Simulation summary

compound; system; functional; remark; mean d(C-Ti) of the bonds to the surface [Å]; mean d(N-Ti) of the bonds to the surface [Å]; average Bader partial charge of the largest surface-bound fragment of a molecule [e]; Δμ_z of the cell relative to the uninhibited surface, with z along the outward normal and positive meaning positive end outward [e Å]
bare TiN(100) slab; full inhibitor layer of butyl(dimethylamino)dimethylsilane (bound by SiMe2(nBu)(NMe2) → SiC8H20N* + ½ H2), 1.78 nm² slab cell, inhibitor loading 1.7 molecules/nm²; r²SCAN+rVV10; this layer may not form; 2.22; 2.45; -0.63; 0.12